Calculated properties

[transition-state theory on r2SCAN+rVV10] Al₂SiO₅ in non-crystalline form, reaction Si-O + HCl → Si-Cl + H-O of one molecule with one Si-O bond, single typical site: bond length 1.61 Å, Si under attack with 4 O neighbors, departing O with 2 Si neighbors and a bond angle of 144° (remark: not checked against measurements; a learned potential made the glass; other bonds change too; the search is unsure in glasses with a metal; includes the molecule's move from another atom, where it may react more easily; rough, as the saddle's unstable mode wasn't resolved; no tunnelling or back reaction): log10 of the rate constant in s⁻¹ (once the molecule is beside the bond, 400 °C) = -8.5, log10 of the rate constant in s⁻¹ (once the molecule is beside the bond, 900 °C) = 0.6
[rev-vdW-DF2//r2SCAN+rVV10] β-phase Si₃N₄ (0001) surface functionalized with NH₂ at 6.0 groups/nm² and NH at 6.0 groups/nm², etch step (*N)2(*NH)SiBr + HF(g) → (*N)2(*NH)SiF + HBr(g) (HF replacing Br), 1.50 nm² surface cell (remark: not checked against measurements): adsorption energy before reaction (negative if bound) = -0.77 eV
[CCSD(T)//ωB97X-D3(BJ)] vapor-phase conversion of BCl₂CH₃ and Al(CH₃)₃ into BCl(CH₃)₂ and Al(CH₃)₂Cl by exchange of ligands (remark: not checked against measurements): activation enthalpy at 298 K (from separated reactants, singlet path) = -6.2 kJ/mol
[DD-r2SCAN] rhombohedral lanthanum aluminate, cobalt atom occupying an aluminum lattice site, most stable configuration of each charge state (remark: rough, as the host's stress is far from linear; the supercell may bias an open shell's anisotropy; a doubtful electronic state; not checked against measurements): lowest principal value of the elastic dipole (positive if it expands the crystal) (charge +1, Fermi level at the valence band top) = -1.1 eV, middle principal value of the elastic dipole (positive if it expands the crystal) (charge +1, Fermi level at the valence band top) = -0.7 eV, highest principal value of the elastic dipole (positive if it expands the crystal) (charge +1, Fermi level at the valence band top) = -0.7 eV
[ωB97X-D3(BJ)] gas-phase proton-transfer reaction IrClF₅ + HCl → IrCl₂F₄ + HF: reaction entropy at 298 K and 1 bar = 5.0 J/(mol K), zero-point contribution to the reaction enthalpy = 3.3 kJ/mol
[transition-state theory with Eckart tunneling on r2SCAN-D4//ωB97X-D3(BJ)] gas-phase proton-transfer reaction MoI₄ + HCOOH → Mo(HCOO)I₃ + HI (remark: the same calculation in ωB97M-V missed its lab check on rates): log10 of the rate constant in cm³ molecule⁻¹ s⁻¹ (100 °C, high-pressure limit) = -19.6, log10 of the rate constant in cm³ molecule⁻¹ s⁻¹ (200 °C, high-pressure limit) = -18.4, log10 of the rate constant in cm³ molecule⁻¹ s⁻¹ (300 °C, high-pressure limit) = -17.5, log10 of the rate constant in cm³ molecule⁻¹ s⁻¹ (400 °C, high-pressure limit) = -16.9
[RPBE//rev-vdW-DF2] Ir(cyclo[CCHCHCHCH])(CO)₂* on the Ir(100) surface (remark: the same calculation in rev-vdW-DF2 missed its lab check; an adsorbate's ring lies on the surface, and has nearly left its metal): formation energy (against Ir(s), CH4(g), H2O(g) and H2(g)) = 8.15 eV
[r2SCAN on r2SCAN+rVV10 geometries] hydroxylated α-Al₂O₃(0001) slab carrying 15.3 bridging OH groups per square nanometer of surface, C atom (in a molecule with no bond to the surface; bonded to N and 3 C; one of 2 alike) of intact adsorbed SiH2(NHtBu)2, surface concentration Γ = 0.73 nm⁻²: Bader charge of C (ground state) = 0.42 e, Bader charge of C (with the core hole, counting its charge) = -0.69 e, adsorbate's gain of Bader electrons with the core hole (which overstates the charge transfer) = 0.07
[RPBE//rev-vdW-DF2] formation of Ni₂Si(s) + 3 SiCl₄(g) + 8 PF₃(g) + 2 H₂(g) from 2 Ni(PF₃)₄(g) + 4 SiHCl₃(g) (remark: this method missed its lab check, putting depositions too far uphill): electronic reaction energy = 1.67 eV, reaction free energy with each gas at 1 bar (200 °C) = -3.76 eV, reaction free energy with each gas at 1 bar (300 °C) = -4.77 eV, reaction free energy with each gas at 1 bar (400 °C) = -5.76 eV
[HSE06 hybrid DFT] an As vacancy near the interface of Al2O3 on Ga-terminated GaAs(001), 1.7 Å into the GaAs from interface 1, the upper cation-terminated (001) face of GaAs against Al2O3, at a site bonded to 4 Ga (remark: one site in one model; the defect moves or rebonds away from this site; this method missed its lab check): isotropic Ga-69 hyperfine coupling of the atom with the most spin (charge state +2) = -16.4 MHz
[HSE06 hybrid DFT] O atom in an interstitial position near the boundary between orthorhombic Hf₀.₅Zr₀.₅O₂(100) and amorphous Al₂O₃, 4.7 Å into the orthorhombic Hf0.5Zr0.5O2 from interface 2, bonded to 1 Hf + 2 Zr at charge 0, bonded to 2 Hf + 2 Zr at charge -2 (remark: one site in one model; a metastable level; the defect moves or rebonds away from this site; its depth differs with its charge; this method missed its lab check; includes rebonding): mass-weighted displacement ΔQ between the charge states (0/-1) = 13.7 amu^½ Å
[r2SCAN meta-GGA] CuAl2 in I4/mcm, free-standing 1.12 nm thick (101) film, 18 atomic layers, both faces Al-terminated and cut 0.34 Å above the next Cu layer, with 4.3 H atoms/nm² adsorbed in an ordered layer on the top face, 300 K, current along [010] (remark: not checked against measurements): ballistic conductance per width (Fermi level shifted by -0.2 eV) = 8.47 G₀/nm, ballistic conductance per width (Fermi level shifted by -0.1 eV) = 8.13 G₀/nm, ballistic conductance per width (Fermi level shifted by +0.1 eV) = 7.30 G₀/nm, ballistic conductance per width (Fermi level shifted by +0.2 eV) = 7.78 G₀/nm
[RPBE//r2SCAN+rVV10] hydroxylated α-cristobalite SiO₂(101) (single silanols, 4.9 OH/nm²), reaction O-GaEt2* + H2O2 → O-GaEt(OOH)* + C2H6 (co-reactant's ligand exchange; following O-H* + GaEt3 → O-GaEt2* + C2H6; the grafted Ga is bonded to one O and one OH of the surface), 1.63 nm² supercell (remark: r2SCAN+rVV10 missed its lab check on barriers): activation barrier (from the adsorbed state) = 1.29 eV, transition-state energy (relative to the separated reactants) = 0.91 eV, reverse barrier (from the adsorbed products) = 1.47 eV
[optB88-vdW on rev-vdW-DF2 geometries] unfunctionalized TiN(100), ordered monolayer of the thiol C11H22S (R-SH → RS* + ½ H2, R = undec-10-enyl), areal density 4.48 nm⁻², 2-molecule supercell (remark: not checked against measurements; noisy by about 0.05 eV): work function of the uncoated surface = 3.19 eV
[r2SCAN with a full core hole] amorphous In-Ga-Zn oxide (In:Ga:Zn = 2:3:1), O atom (of a hydroxyl; neighbours In at 2.20 Å (which has 6 O), In at 2.24 Å (5 O), In at 2.26 Å (5 O); H at 0.980 Å; 0.98 Å from the defect) at interstitial H (charge +1; as a hydroxyl; nearest metals Zn at 2.5 Å, Ga at 2.6 Å, In at 2.6 Å, In at 2.7 Å and In at 2.7 Å), 1 eV broadening, energy scale calibrated to ZnO's measured peak (remark: such values missed their lab check; a learned potential made the glass): onset of the O K-edge absorption (where the cross-section reaches 0.25 Mb) = 533.54 eV, centroid of the O K-edge absorption (over 528 to 548 eV) = 539.26 eV, peak energy of the O K-edge absorption (1st of 2 peaks) = 535.3 eV, peak energy of the O K-edge absorption (2nd of 2 peaks) = 539.1 eV
[RPBE//r2SCAN+rVV10] fluorinated bixbyite In2O3(111), with 3.4 F per nm², reaction In* + 3 F* + 3 NH3(g) → In vacancy + In(NH2)3(g) + 3 HF(g) at a top In atom (originally bonded to 3 O and 3 F), 1.78 nm² cell (remark: r2SCAN+rVV10 missed its lab check on which materials etch): overall reaction energy per atom removed = 5.54 eV
[RPBE] interface between SiO₂ and Si(001) in model 4, Si dangling bond (backed by three Si, a centre of the Pb family) near the interface, 1.3 Å into the Si from interface 1, total charge 0, reaction: Si• + H2 → Si-H + H (remark: one path at one site in one model; the same calculation in HSE06 missed its lab check): reaction energy from separated reactants to separated products = 1.33 eV
[HSE06 on r2SCAN geometries] P-4m2 phase of GaAlAs₂ with magnesium substituted for 6.25% of its gallium atoms (6.8×10²⁰ dopants per cm³), ordered-alloy model without spin-orbit coupling, periodic arrangement of neutral dopant atoms, undoped bulk r2SCAN cell dimensions (remark: not checked against measurements): shift on doping of the lowest level into which the conduction band edge splits = 0.036 eV, spectral weight of the lowest level into which the conduction band edge splits = 70 %, shift on doping of the second-lowest level into which the conduction band edge splits = 0.261 eV, spectral weight of the second-lowest level into which the conduction band edge splits = 15 %, shift on doping of the third-lowest level into which the conduction band edge splits = 0.588 eV, spectral weight of the third-lowest level into which the conduction band edge splits = 9 %
[PBEsol on r2SCAN+rVV10 geometries] free-standing α-Ga₂O₃(101̄0) slab (corundum, R3̄c) with 7 cation layers, indices defined for lattice constants 5.0, 5.0, 13.4 Å, nothing adsorbed (remark: not checked against measurements; it may have no barrier to the lower form; only metastable): surface energy (mean of both faces) = 1.58 J/m², energy relative to the bulk β (C2/m) phase = 497.4 meV per cation, magnitude of the difference between its faces' vacuum levels = 0.00 eV
[HSE06-D3(BJ)//r2SCAN+rVV10 with a CCSD(T) cluster correction] Si(111), with one Br on each top Si atom, etch step (*Si)3SiBr + MeOH(g) → (*Si)3Si(OCH3) + HBr(g) (MeOH replacing Br), 1.15 nm² cell (remark: r2SCAN+rVV10 missed its lab check on barriers): activation barrier (from the adsorbed state) = 2.61 eV, transition-state energy (relative to the separated reactants) = 2.39 eV, reverse barrier (from the adsorbed products) = 2.48 eV, overall barrier (largest rise from any state to a later one, desorption included) = 2.61 eV
[r2SCAN meta-GGA] amorphous In-Ga-Zn-O (In:Ga:Zn = 1:1:2), In atom (bonded to 4 O; 3.97 Å from the defect) at an O vacancy (charge 0; the missing O was bonded to 2 In and 1 Ga; nearest metals Ga at 1.5 Å, In at 1.7 Å, In at 2.2 Å, Ga at 3.3 Å and Ga at 3.5 Å) (remark: not checked against measurements; a learned potential made the glass; with the core hole its sign may differ): initial-state In 1s binding-energy shift (relative to its element's mean in the defect-free film) = 0.43 eV, initial-state In 1s binding-energy shift (relative to the same atom without the defect) = 0.09 eV
[r2SCAN+rVV10 on rescaled rev-vdW-DF2 geometries] Pd_Si in CoSi(100) (Co/Si-terminated, site depth 0.6 Å) (remark: the same calculation in rev-vdW-DF2 missed its lab check on pure metals; the slab may have a lower magnetic state; the clean slab may be magnetic): substitution energy (Pd taken from solid Pd, Si returned to solid Si) = 1.87 eV
[r2SCAN+rVV10] rock salt ZnO with Mn on 33.3% of the cation sites, stress-free, one quasi-random Zn32Mn16O48 cell: mean Bader charge of Zn = 1.32 e, mean Bader charge of Mn = 1.48 e, mean Bader charge of O = -1.37 e
[PBEsol on r2SCAN geometries] diniobium nitride in P3̄1m, V impurity, chemical potentials bounded by the elemental phases or spontaneous vacancy formation, competing compounds not considered (remark: not checked against measurements): equilibrium activation energy of diffusion as an interstitial, from its most stable site (Nb-rich) = 5.84 eV, equilibrium activation energy of diffusion as an interstitial, from its most stable site (N-rich) = 7.45 eV